A Ga atom (bonded to Cl, and to 3 Cu of the surface) of intact adsorbed GaCl on pristine copper (111) substrate (θ = 1.14 nm⁻²) was studied in r²SCAN ΔSCF on r²SCAN+rVV10 geometries (remark: not checked against measurements), where its chemical shift of the gallium 2p3/2 binding energy relative to gallium bonded to chlorine in GaCl vapour, corrected by adding the work function of the adsorbate-free surface equals -3.68 eV, its Ga 2p3/2 initial-state shift vs. Cl-bound Ga in GaCl(g), adsorbate-free surface work function added equals 0.57 eV and its final-state contribution to the Ga 2p3/2 core-level shift relative to Ga bonded to Cl in gas-phase GaCl, with the work function of the adsorbate-free surface added equals -4.25 eV.
Within DFT (r2SCAN), polar orthorhombic (Pca21) ZrO2 with Ce on 6.25% of the cation sites ((111) film at -2% biaxial strain, one quasi-random Zr30Ce2O64 cell, uniform polarization reversal with the polar and spacer layers swapping roles) (remark: the same calculation in r2SCAN+rVV10 missed its lab check; real films switch at far lower fields) is found to have a forward intrinsic coercive field (maximum-slope estimate from the switching path) of 5.7 MV/cm and an intrinsic coercive field from max. dE/dP along the path, backward switching of 5.7 MV/cm.
PF₂ adsorbed on Si-terminated MnP-type RhSi(011) (axes b < a < c) was studied in RPBE//rev-vdW-DF2 (remark: the same calculation in rev-vdW-DF2 missed its lab check), where its E_form (ref. HF(g), PH₃(g), H₂(g)) equals -1.02 eV.
A free-standing 1.71 nm thick (0001) film of Ru in P63/mmc (8 atomic layers, 300 K, current along [1-100]) was studied in PBEsol + non-self-consistent spin-orbit coupling on rescaled r²SCAN geometries (remark: not checked against measurements), where its G_ball/W equals 33.1 G₀/nm, its Sharvin conductance per unit cross section GSh/A equals 1.51 ×10¹⁵ S/m², its specific ballistic conductance (G/A) divided by its bulk value equals 1.07 and its CRTA conductivity divided by the bulk value at identical τ equals 0.899.
Within r²SCAN with a full core hole, an O atom (neighbours Ga at 1.83 Å (which has 4 O), Zn at 1.96 Å (4 O), In at 2.04 Å (5 O)) in amorphous In-Ga-Zn-O (In:Ga:Zn = 5:1:6) (pristine, quenched model 1, 1 eV broadening, energies calibrated against the measured ZnO peak) (remark: such values missed their lab check; a learned potential made the glass) is found to have an onset energy of the oxygen K-edge NEXAFS spectrum at the 0.25 Mb level of 532.12 eV, a center of gravity of the O K-edge absorption from 528 to 548 eV of 538.59 eV, an O K-edge XAS peak position (1st of 2 peaks) of 533.7 eV and an O K-edge NEXAFS peak energy (2nd peak out of 2) of 537.1 eV.
Within DFT (r2SCAN), an oxygen-on-nitrogen antisite (ON) in sinoite (Si₂N₂O) (charge +1, atom: N with 3 Si at 1.70 to 1.74 Å, 2.8 Å from the defect) is found to have a ground-state q_Bader(N) of -2.30 e and a Δq_Bader(N) relative to the pristine bulk of 0.01 e.
An O atom (bonded to 2 In and 2 Zn; 3.21 Å from the defect) (the lower in coupling of 2 such) at an O vacancy holding one H (charge -1; as H on metal; the missing O was bonded to 4 In; nearest metals In at 1.9 Å, In at 2.2 Å, In at 2.3 Å, In at 2.7 Å and Zn at 2.9 Å) in amorphous In-Zn oxide (In:Zn = 1:2) was studied in LAK on r²SCAN geometries (remark: such values missed their lab check; a learned potential made the glass; it may ionize in a larger cell; metals trap two of the electrons, and in HSE06 such forms are almost never as stable as charge +1; the sign means little, as η is near 1), where its ¹⁷O NMR quadrupolar coupling parameter C_Q equals 1.45 MHz.
the gas-phase dissociative electron attachment e⁻ + MoOF3 → MoF3 + O⁻ was studied in r²SCAN-D4//ωB97X-D3(BJ) (remark: not checked against measurements), where its thermochemical reaction threshold ΔE(0 K) equals 4.77 eV.
Within hybrid DFT (HSE06), B on Si's site next to a vacancy of C in 4H-SiC in P63mc (4H polytype, charge 0, spin 1/2, on the hexagonal site of C and the quasi-cubic site of Si, about Cs symmetry, nucleus: Si with 3 C at 1.88 Å, with the most spin) is found to have a net unpaired spin inside the atomic Voronoi polyhedron of 0.407 electrons, a s-projected spin magnetization within the atom's PAW sphere of 0.045 electrons, a l = 1 component of the spin population in the atom's PAW sphere of 0.154 electrons and a d-orbital spin population in the atom's PAW sphere of 0.001 electrons.
Within r²SCAN molecular dynamics, a struck As lattice atom in GaAs in F4̄3m (E_PKA = 17.2 eV, one run, T = 0 K, 144 atoms, CN = 4 (Ga), initial velocity along [0.32 -0.48 1], 26° off the PKA→bonded neighbor vector, impact parameter b = 1.1 Å to Ga 2.2 Å ahead) is found to have a displacement of the primary knock-on atom from its lattice site at 59.69 fs of 2.18 Å, a displacement of the primary knock-on atom from its lattice site at 90.6 fs of 2.72 Å, a displacement of the primary knock-on atom from its lattice site at 137.38 fs of 2.73 Å, a displacement of the primary knock-on atom from its lattice site at 204.88 fs of 2.47 Å, a displacement of the primary knock-on atom from its lattice site at 302.38 fs of 2.28 Å and a displacement of the primary knock-on atom from its lattice site at 452.38 fs of 2.18 Å.
The etch step (*O)SiF3 + H2O(g) → *OH + SiF3(OH)(g) (H2O breaking the last Si-O back bond; once the site has reacted with 2 HF) on amorphous SiO₂ surface with an OH density of 4.1 nm⁻² (one Si at the site coordinated before the step to F at 1.57, 1.57 and 1.57 Å and O at 1.59 Å, 1.45 nm² simulation cell) was studied in ωB97M-V//r²SCAN+rVV10 (remark: r2SCAN+rVV10 missed its lab check on barriers; one patch of a glass that a learned potential made; one site of one small amorphous model; the surface is metastable, as it has a lower form), where its intrinsic barrier from the adsorbed state equals 1.55 eV, its transition-state energy relative to the separated reactants equals 0.76 eV and its backward barrier from the adsorbed product state equals 1.08 eV.
A C atom (bonded to H and 2 C; one of 4 alike) of intact adsorbed MgCp2 on amorphous HfO2 with 6.7 OH per nm² (coverage 0.84 per nm²) was studied in HSE06 ΔSCF on r²SCAN+rVV10 geometries (remark: not checked against measurements; one small patch, and a learned potential made the glass; partly dissociated, with a bond stretched by over 18%), where its C 1s CLS (zero at C attached to H, 2 C and Mg in gas-phase Mg(Cp)2) equals -2.24 eV.
the ionization of [Pd(NH₂OH)(H₂O)₃]²⁺ in water to H⁺ and the conjugate base [Pd(NH₂OH)(OH)(H₂O)₂]⁺ (ligand, in any protonation state: hydroxylamine) was studied in ωB97M-V/SMD//B3LYP-D4 with no outer waters and a literature proton hydration energy (remark: this method missed its lab check; the method's mean absolute error on like measurements is 4.1 log units), where its −log₁₀ Ka (T = 25 °C) equals -2.9 and its standard reaction Gibbs energy at 25 °C equals -16.8 kJ mol⁻¹.
Within binary-encounter-Bethe (BEB) theory on Hartree-Fock orbitals with an ωB97M-V threshold, gaseous LaCl2(NCO) (name: dichloro(isocyanato)lanthanum) (remark: not checked against measurements; Hartree-Fock's electronic state may differ from DFT's) is found to have a total electron impact ionisation cross-section at 100 eV of 14.5 Å², a total electron impact ionisation cross-section at 200 eV of 11.6 Å², a total electron impact ionisation cross-section at 500 eV of 6.87 Å² and a total electron impact ionisation cross-section at 1000 eV of 4.17 Å².
Within r²SCAN+rVV10, the reaction HfCl4 → HfCl3* + Cl* on clean (110) surface of tungsten (simulation cell cross-section 1.13 nm²) (remark: not checked against measurements; other bonds change too) is found to have a reaction energy with the products still adsorbed, referenced to the separated reactants of -3.06 eV.
Within PBEsol on r²SCAN geometries, an extra Rh atom in amorphous Ru37Ta37N26 (relaxed from the largest voids, mean over sites) (remark: not checked against measurements; a learned potential made the glass) is found to have a formation energy in the Rh-rich limit (bulk Rh reference) of 0.60 eV.
Within DD-r²SCAN, a lithium interstitial next to copper at the zinc position (Liᵢ–Cu_Zn) in B4 ZnO (most stable configuration of each charge state) (remark: not checked against measurements) is found to have a lowest eigenvalue of the elastic dipole tensor in charge state 0 (positive for lattice expansion) of 6.2 eV, a middle principal value of the elastic dipole tensor Pij at q = 0 (positive = expands the crystal) of 6.6 eV and a maximum eigenvalue of the elastic dipole tensor Pij for q = 0 (positive = expansive) of 10.2 eV.
The reaction Sc(CH3)3* → Sc vacancy + Sc(CH3)3(g) at a top Sc atom (originally bonded to 5 F) on ScF₃(100), fivefold site (1.62 nm^2 surface supercell) was studied in RPBE//r²SCAN+rVV10 (remark: not checked against measurements; the vacancy's form may be peculiar to r2SCAN+rVV10), where its ΔE_des of the etch product equals 3.12 eV.
incorporated water (one molecule, as H2O or two hydroxyls) in amorphous In-Ga-Zn-O with [In]:[Ga]:[Zn] = 4:1:1 (at a site beside a void where it rests at charge 0 as two hydroxyls, with O bonded to Ga at 2.04 Å, In at 2.34 Å, In at 2.38 Å, and O bonded to In at 2.21 Å, In at 2.24 Å, In at 2.28 Å, Fermi level at the conduction band minimum, against water vapour) was studied in HISS (remark: a learned potential made the glass; not checked against measurements, and a related check on crystals missed; without dispersion; one site in one model), where its E^f (q = 0) equals -0.84 eV.
Within transition-state theory on rev-vdW-DF2//r²SCAN+rVV10, MoOF4 adsorbed on a full inhibitor layer of acetylacetone (enol) (bound by Hacac → C5H7O2* + ½ H2; 3.4 per nm²), less one molecule per cell, on clean TiN(100) (simulation cell cross-section 1.78 nm²) (remark: not checked against measurements; its electronic state is in doubt; with estimated vibrations) is found to have an Arrhenius activation energy for molecular desorption (400 °C) of 2.75 eV, a log10 of the first-order rate constant for molecular desorption in s⁻¹ at 250 °C of -8.2, a log10 of the first-order rate constant for molecular desorption in s⁻¹ at 400 °C of -2.2 and a log10 of the first-order rate constant for molecular desorption in s⁻¹ at 550 °C of 1.5.
An O atom (bonded to 1 In and 3 Zn; 3.77 Å from the defect) at interstitial H (charge +1; as a hydroxyl; nearest metals Zn at 2.4 Å, In at 2.8 Å, Zn at 2.8 Å, Zn at 2.8 Å and In at 2.9 Å) in In-Zn-O in the amorphous phase (In:Zn at. ratio 1:5) was studied in HSE06 on r²SCAN geometries (remark: such values missed their lab check; a learned potential made the glass; includes a lasting rearrangement of the glass; the sign means little, as η is near 1), where its ¹⁷O NMR quadrupolar coupling parameter C_Q equals 2.80 MHz.
Within RPBE//rev-vdW-DF2, H₂* dissociation to 2 H* on CH₂CHCH₂/Rh(111) at a coverage of 3.0 CH₂CHCH₂/nm² (cell cross-section 1.01 nm^2) is found to have a reverse activation barrier from the separately adsorbed products of 0.78 eV, an apparent activation energy relative to the gas-phase reactant of 0.15 eV and a difference in gas-referenced transition-state energy between the covered and clean surfaces (covered − clean) of 0.34 eV.
the gas-phase dissociative electron attachment e⁻ + In(CH2SiMe3)Cl2 → InCl2⁻ + CH2SiMe3 was studied in ωB97M-V//ωB97X-D3(BJ) (remark: not checked against measurements), where its thermochemical reaction threshold ΔE(0 K) equals -0.51 eV.
Within PBE0-D3(BJ)//ωB97X-D3(BJ), the product complex of the gas-phase reaction Hf(N(CH3)2)4 + Si(NH2)4 → Hf(NHSi(NH2)3)(N(CH3)2)3 + HN(CH3)2 (singlet; second reactant: a molecular model of an amino group; surface modeled: silicon nitride) (remark: not checked against measurements) is found to have an enthalpy at 298 K with respect to the infinitely separated reactants of -96.6 kJ mol⁻¹.
Within LDA on r²SCAN geometries, slip along [100] on the (001) plane of PtAl₂ in Fm3̄m (interlayer distance across the slip plane: 1.48 Å) (remark: not checked against measurements) is found to have an unstable stacking-fault energy, relaxed only along the normal of 1303 mJ/m².
Within TASK, the C interstitial near the SiO₂/4H-SiC(11̄00) interface (a-SiO₂, distance to interface 1 = 5.7 Å, q = +2: bonds to 1 O + 1 Si, q = -2: bonds to 1 O + 2 Si) (remark: one site in one model; shallow levels aren't counted; includes a wider rearrangement of the stack) is found to have a favored charge state with the Fermi energy at the 4H-SiC VBM of 2 e and a defect charge state with the Fermi level at the conduction band edge of 4H-SiC of -1 e.
S substituting for Si at the coincidence interface of tetragonal MoSi2(110) with Ti(0001) (most stable site, one solute atom per 0.71 nm², matched at 4:9 surface cells, rotated by 0.1°, Ti strained by 2.8% and 2.5%) was studied in DFT (r2SCAN) (remark: an idealized interface, with no sites tried inside the Ti; a lower structure may exist; a lower, rearranged form isn't counted), where its closest S-Ti separation at the solute atom equals 2.31 Å, its closest S-Mo separation at the solute atom equals 2.41 Å, its closest S-Si separation at the solute atom equals 2.55 Å and its atomic volume of the S solute (Voronoi) equals 12.9 Å3.
Within HSE06 at r²SCAN's lattice, a nitrogen self-interstitial next to a hydrogen interstitial (Nᵢ–Hᵢ) in wurtzite GaN in P6₃mc (charge 0, C1 symmetry, local vibrational mode: the highest of 8, mainly a stretch of N-H) is found to have a harmonic wavenumber ν̃ of 3323 1/cm.
Within rev-vdW-DF2, CHCH(C)O(ads) on Ir(211) is found to have a total net Bader charge summed over the adsorbate atoms of -0.80 e, an adsorption-induced work function change at a coverage of one adsorbate per 1.09 nm² of -0.17 eV and a highest unscaled harmonic adsorbate frequency ω_max of 3009 1/cm.
Within hybrid DFT (HSE06), oxygen interstitial close to the amorphous HfO₂/amorphous In₃GaZn₂O₈ interface (1.8 Å into the amorphous In3GaZn2O8 from interface 1, bonded to 1 Hf + 1 O at charge +2, bonded to 1 Hf + 2 Zn at charge -2, Fermi level at the VBM of amorphous In3GaZn2O8, against O2 molecules) (remark: one site in one model; its depth differs with its charge; not checked against measurements) is found to have a defect formation energy E_f for q = +2 of -0.28 eV, a defect formation energy E_f for q = +1 of 0.27 eV, a defect formation energy E_f for q = -1 of 2.78 eV and a defect formation energy E_f for q = -2 of 4.02 eV.
the gas-phase dissociation Zn(MeCp)2 → Zn(MeCp) + MeCp was studied in B2GP-PLYP-D3(BJ)//ωB97X-D3(BJ) (remark: not checked against measurements), where its bond strength (BDE, 0 K) equals 2.57 eV.
Within DFT (r2SCAN), an O atom (bonded to 1 In, 1 Ga and 2 Zn; 3.69 Å from the defect) at an O vacancy (charge 0; the missing O was bonded to 3 In and 1 Zn; nearest metals In at 1.9 Å, In at 2.2 Å, Zn at 2.3 Å, In at 2.3 Å and Zn at 3.2 Å) in amorphous In-Ga-Zn-O (In:Ga:Zn = 4:2:3) (remark: such values missed their lab check; a learned potential made the glass; it may ionize in a larger cell) is found to have a ¹⁷O NMR quadrupolar coupling parameter C_Q of -2.15 MHz and a quadrupolar asymmetry parameter ηQ of 0.78.